Calculated properties

hydroxylated bixbyite In2O3(111), with 3.4 bridging OH per nm², surface In atom (bonded to 5 O; 1.5 Å below the adsorbate-free surface's top heavy atom) beside the adsorbed product of the step O-H* + GaEt3 → O-GaEt2* + C2H6, coverage 0.56 per nm² / HSE06 ΔSCF on r2SCAN+rVV10 geometries (remark: its lab check passed, but had no case like this; the product may have lower forms) / In 3d5/2 core-level shift with respect to the substrate line: 0.55 eV